| Crystal | System | Method | Remark | Result |
|---|---|---|---|---|
| an O vacancy with added H near the interface of Al2O3 on In-terminated InAs(001) | 0.4 Å into the amorphous Al2O3 from interface 1, the upper cation-terminated (001) face of InAs against Al2O3 | HSE06 hybrid DFT | one site in one model; one charge is only metastable; this method missed its lab check | thermodynamic charge transition level ε(0/-1) referenced to the InAs valence band maximum 1.04 eV |
| interstitial H near the HfO<sub>2</sub>/In-terminated InAs(001) interface | 2.1 Å into the InAs from interface 1, the upper cation-terminated (001) face of InAs against HfO2, bonded to 1 As at charge +1, bonded to 1 In at charge -1 | HSE06 hybrid DFT | one site in one model; one charge is only metastable; this method missed its lab check | thermodynamic charge transition level ε(+1/0) referenced to the InAs valence band maximum 1.19 eV; E<sub>CBM</sub>(InAs) − ε(+1/0) -0.94 eV; defect level (+1/0) above E<sub>V</sub> of a-HfO<sub>2</sub> 3.67 eV; E<sub>C</sub> − E<sub>t</sub> (+1/0, a-HfO<sub>2</sub>) 1.88 eV; thermodynamic charge transition level ε(+1/-1) referenced to the InAs valence band maximum 1.03 eV; E<sub>CBM</sub>(InAs) − ε(+1/-1) -0.78 eV |